Calculated properties

[DFT (r2SCAN)] ordered Cd0.25Hg0.25Zn0.5Te (space group #8): E_form = -0.45 eV atom⁻¹
[DFT (PBEsol)] MnCu2 (space group #11): E_form = 0.09 eV atom⁻¹
[DFT (r2SCAN)] Zr6B3N2 (space group #12): E_form = -1.09 eV atom⁻¹
[DFT (r2SCAN)] Cs3TeO3F3 (space group #146): E_form = -2.18 eV atom⁻¹
[hybrid DFT (HSE06)] CoNi2Sb8 (space group #2): E_form = -0.01 eV atom⁻¹
[DFT (r2SCAN)] KVF2Cl2 (space group #123): E_form = -2.57 eV atom⁻¹
[SevenNet-0 (machine-learned potential)] ZnHg2S3 (space group #9): E_form = -0.34 eV atom⁻¹
[PET-OMat-S+D3(BJ) (machine-learned potential)] Bi5SbS4Te5 (space group #156): E_form = -0.29 eV atom⁻¹
[hybrid DFT (HSE06)] ordered Cs0.5Rb0.5Na2As (space group #25) (remark: doubtful: it includes the strain energy of another functional's geometry): E_form = -0.42 eV atom⁻¹
[PET-OMat-S (machine-learned potential)] MgPb3Sn2S6 (space group #156): E_form = -0.63 eV atom⁻¹
[N12] Nb4Ru3PtSi8 (space group #121) (remark: doubtful: it includes the strain energy of another functional's geometry): E_form = -0.62 eV atom⁻¹
[WC] CrRh (space group #51) (remark: doubtful: it includes the strain energy of another functional's geometry): E_form = -0.09 eV atom⁻¹
[GAM] Ru4Co5 (space group I4/mmm): E_form = 0.20 eV atom⁻¹
[rev-vdW-DF2] CaVI4 (space group #10): E_form = -1.33 eV atom⁻¹
[MACE-MPA-0 (machine-learned potential)] UCo2Ni2Sn (space group #44): E_form = -0.13 eV atom⁻¹
[hybrid DFT (HSE06)] WGaCl6 (space group #216): E_form = -0.78 eV atom⁻¹
[MACE-MPA-0 (machine-learned potential)] NaPb2GaO4 (space group #121): E_form = -1.48 eV atom⁻¹
[PET-OMat-S (machine-learned potential)] As2Sb2Se3Te3 (space group Imm2): E_form = 0.04 eV atom⁻¹
[r²SCAN+rVV10] C20H8I2Mn2O8S2 (space group #2): E_form = -0.36 eV atom⁻¹
[PET-MAD-S 1.6 (machine-learned potential)] CuGeNS (space group #160): E_form = 0.64 eV atom⁻¹
[GAM] PbSn4S5 (space group #12) (remark: doubtful: it includes the strain energy of another functional's geometry): E_form = -0.29 eV atom⁻¹
[DFT (PBEsol)] MgPd2Ag (space group P4/mmm): E_form = -0.44 eV atom⁻¹
[rMS-RPBEl] MnPtCo2 (space group #123) (remark: doubtful: it includes the strain energy of another functional's geometry): E_form = -0.12 eV atom⁻¹
[vdW-DF3-opt1] CdMoN2 (space group #186): E_form = -0.29 eV atom⁻¹
[PET-OMat-S (machine-learned potential)] Zr2FeIn (space group #123): E_form = -0.23 eV atom⁻¹
[DFT (r2SCAN)] Rb2FeSe2O6 (space group #166): E_form = -1.37 eV atom⁻¹
[WC] ordered Sr0.8Ba0.2S (space group #139): E_form = -2.40 eV atom⁻¹
[SCAN] MgMnCu4Cd2 (space group #123) (remark: doubtful: it includes the strain energy of another functional's geometry): E_form = -0.02 eV atom⁻¹
[LAK] PbCoF4 (space group #12) (remark: doubtful: it includes the strain energy of another functional's geometry): E_form = -2.60 eV atom⁻¹
[DFT (PBEsol)] Ca2Pd3AgGa4 (space group #115): E_form = -0.62 eV atom⁻¹
[BEEF-vdW] PdPt4 (space group C2/m) (remark: doubtful: it includes the strain energy of another functional's geometry): E_form = 0.00 eV atom⁻¹
[MACE-MPA-0+D3(BJ) (machine-learned potential)] Zn2Hg2STe3 (space group P3m1): E_form = -0.27 eV atom⁻¹